Task: estimate the r2SCAN+rVV10 result for Cs4OCl2 (Cmmm).
Answer: K0 12 GPa

Q: What does r2SCAN+rVV10 give for tetragonal Sr₅Zr₂Ti₂NbN₁₀ (P4, no. 75)?
A: The K0 is 127 GPa.

Q: What does r2SCAN+rVV10 give for cubic MoRuGe (F4̄3m, no. 216)?
A: The K0 is 219 GPa.

Q: What does r2SCAN+U give for Ni(ClO4)2 (Pa-3)?
A: The K0 is 45 GPa.

Q: What does r2SCAN+U give for monoclinic K₂BiNi₃O₈ (P2₁/c, no. 14)?
A: The K0 is 72 GPa.

Task: estimate the DFT (r2SCAN) result for orthorhombic Li₂InAl (Pmma, no. 51).
Answer: K0 45 GPa

Q: What does r2SCAN+rVV10 give for orthorhombic CdGeSe₃ (C222, no. 21)?
A: The K0 is 33 GPa.

Task: estimate the r2SCAN+rVV10 result for cubic potassium auride (Fm3̄m, no. 225).
Answer: K0 15 GPa

Q: What does DFT (r2SCAN) give for hexagonal MnTiSe₂ (P6̄m2, no. 187)?
A: The K0 is 75 GPa.

Q: What does DFT (r2SCAN) give for orthorhombic Ti₄Be₅Si₃ (Pmn2₁, no. 31)?
A: The K0 is 146 GPa.

Q: What does DFT (r2SCAN) give for orthorhombic NaGeB₆ (Cmce, no. 64)?
A: The K0 is 149 GPa.

Task: estimate the r2SCAN+U result for orthorhombic FeTi₂TaO₈ (Cmmm, no. 65).
Answer: K0 229 GPa